PET-OMat-S (machine-learned potential) gives In2AsSb (C222, #21) (-1.5% strain along [100], no Poisson relaxation) an energy relative to the unstrained cell of 2.721 meV/atom and a uniaxial stress, positive in tension of -2.245 GPa.

r²SCAN predicts that a sheet of In6Se5S (+2% biaxial strain in its plane) has an energy relative to the unstrained cell of 6.219 meV/atom and a mean in-plane stress, positive in tension of 1.410 N/m.

PET-MAD-S 1.6 (machine-learned potential) gives Nb2Ta2HfC5 (R-3m, #166) ((0001)-plane biaxial strain: -4.5%) an energy relative to the unstrained cell of 66.68 meV/atom and a mean in-plane stress, positive in tension of -22.68 GPa.

PET-OMAD-S (machine-learned potential) predicts that Al4P2AsSb (Cm, #8) (uniaxially strained by -1.5% along [010]) has an energy relative to the unstrained cell of 1.419 meV/atom and a uniaxial stress, positive in tension of -1.293 GPa.

LAK gives Sn4PbSe5 (I4/mmm, #139) ((001)-plane biaxial strain: +1.6%) an energy relative to the unstrained cell of 5.078 meV/atom and a mean in-plane stress, positive in tension of 1.621 GPa.

GGA-PBEsol predicts that Hf2SrBaO6 (P4/mmm, #123) (+3% biaxial strain in (001), no Poisson relaxation) has an energy relative to the unstrained cell of 30.59 meV/atom and a mean in-plane stress, positive in tension of 11.10 GPa.

GGA-PBEsol gives Mo4Re (C2/m) (+1% biaxial strain in the (001) plane, other dimensions held) (remark: doubtful) an energy relative to the unstrained cell of 5.934 meV/atom.

GGA-PBE predicts that InKCs2I6 (Fm-3m, #225) (+2.4% biaxial strain in (001), no Poisson relaxation) has an energy relative to the unstrained cell of 6.158 meV/atom and a mean in-plane stress, positive in tension of 0.798 GPa.

Buckingham (force field) gives TiO2 (Fd-3m) (+1.5% biaxial strain in the (001) plane) an energy relative to the unstrained cell of 1.000 meV/atom and a mean in-plane stress, positive in tension of 0.423 GPa.

GGA-PBEsol predicts that 2H-GaP ((10-10)-plane biaxial strain: -2%) has an energy relative to the unstrained cell of 9.992 meV/atom and a mean in-plane stress, positive in tension of -3.943 GPa.

PBE+D3(BJ) predicts that MoW2S3Se3 (Cm, #8) ((001)-plane biaxial strain: -1.6%) has an energy relative to the unstrained cell of 5.090 meV/atom and a mean in-plane stress, positive in tension of -2.645 GPa.

r²SCAN+rVV10 gives wurtzite CdTe (+1.6% biaxial strain in (0001), no Poisson relaxation) an energy relative to the unstrained cell of 4.506 meV/atom and a mean in-plane stress, positive in tension of 1.437 GPa.

SevenNet-0 (machine-learned potential) gives NiPtCoMn (Pmmm, #47) ((001)-plane biaxial strain: +1.5%) an energy relative to the unstrained cell of 1.726 meV/atom and a mean in-plane stress, positive in tension of 1.388 GPa.

PET-MAD-S 1.6 (machine-learned potential) predicts that beta-Si3N4 ((0001)-plane biaxial strain: -1.5%) has an energy relative to the unstrained cell of 8.014 meV/atom and a mean in-plane stress, positive in tension of -8.380 GPa.

Stillinger-Weber (force field) predicts that Cd3S2Se (P3m1, #156) (uniaxially strained by -1% along [0001]) has an energy relative to the unstrained cell of 0.790 meV/atom and a uniaxial stress, positive in tension of -1.007 GPa.

Tersoff (force field) gives GeSi3 (Cmcm) (+4.5% uniaxial strain along [001]) an energy relative to the unstrained cell of 18.22 meV/atom and a uniaxial stress, positive in tension of 6.324 GPa.

GGA-PBE predicts that La2YLuO6 (Pm) (-0.8% biaxial strain in the (100) plane) has an energy relative to the unstrained cell of 1.395 meV/atom and a mean in-plane stress, positive in tension of -1.855 GPa.

PET-OMat-S (machine-learned potential) gives Ta3S4 (C2/m) (+2% uniaxial strain along [100], other dimensions held) an energy relative to the unstrained cell of 3.798 meV/atom and a uniaxial stress, positive in tension of 3.369 GPa.

GFN1-xTB (tight binding) predicts that Ti4ZrN5 (I4/m, #87) (uniaxially strained by -4.5% along [100]) has an energy relative to the unstrained cell of 20.15 meV/atom and a uniaxial stress, positive in tension of -15.95 GPa.

r²SCAN predicts that Na2CO3 (C2/m, #12) (+1.5% biaxial strain in (001), no Poisson relaxation) has an energy relative to the unstrained cell of 2.400 meV/atom and a mean in-plane stress, positive in tension of 2.189 GPa.

Stillinger-Weber (force field) predicts that hexagonal GaN ((0001)-plane biaxial strain: +1%) has an energy relative to the unstrained cell of 2.926 meV/atom and a mean in-plane stress, positive in tension of 4.043 GPa.

GGA-PBE predicts that TaVC2 (P-6, #174) (+2.4% biaxial strain in (11-20), no Poisson relaxation) has an energy relative to the unstrained cell of 22.22 meV/atom and a mean in-plane stress, positive in tension of 12.88 GPa.

MACE-MPA-0+D3(BJ) (machine-learned potential) predicts that a sheet of SnCdSe2 (+3% uniaxial strain along a shortest lattice vector, other dimensions held) has an energy relative to the unstrained cell of 3.306 meV/atom and a uniaxial stress, positive in tension of 0.603 N/m.

PET-OMat-S (machine-learned potential) predicts that InSc3Y3N7 (R3m, #160) ((0001)-plane biaxial strain: +1.5%) has an energy relative to the unstrained cell of 6.803 meV/atom and a mean in-plane stress, positive in tension of 5.461 GPa.